According to r²SCAN, La7TbBi7IO32 in P1 has a shear elastic modulus of 43 GPa and a Young's modulus of 116 GPa. At the BEEF-vdW level, intermetallic Mg4Ni3Pt9 in Pm-3m shows a volume per atom of 15.3 Å3/atom. At the r2SCAN+U level, the (11-1) surface of La2TiVO6 in P21/c shows a surface energy of 1.55 J m⁻². According to r2SCAN+rVV10, the tantalum sulfide TaS2 in P-62c has a formation energy per atom of -1.20 eV per atom. When TaS2 (hexagonal) is measured, the formation enthalpy is -354 kJ/mol (298 K). According to r2SCAN+rVV10, the silver cadmium gallium telluride AgCd2GaTe4 in I-42m has a volume per atom of 32.3 Å3/atom. According to HSE, LiMg4CoF12 in P21/m has a calculated E_gap of 5.31 eV. At the r²SCAN level, Be2TeO5 in C2/c shows a formation energy per atom of -1.86 eV per atom. According to HSE, Al2SiS in I-42d has a volume per atom of 21.6 Å3/atom. At the r²SCAN level, the iridium copper boride Ir2CuB2 in P-3m1 shows a volume per atom of 11.2 Å3/atom. According to r²SCAN, Zr14C10O2N3 in P-3m1 has a formation energy per atom of -1.47 eV per atom. According to r²SCAN, Mg4ZrN4 in P-1 has a volume per atom of 12.8 Å3/atom. According to r²SCAN, RbKPdTeO5 in P-1 has an average surface energy of the equilibrium crystal shape of 0.43 J m⁻², a largest {hkl} Wulff area fraction of 33 %, a flatness of the equilibrium crystal shape of 1.16, an elongation of the equilibrium crystal shape of 2.29, an equilibrium morphology sphericity of 0.80 and a formation energy of a 5 nm nanoparticle of -1.265 eV per atom.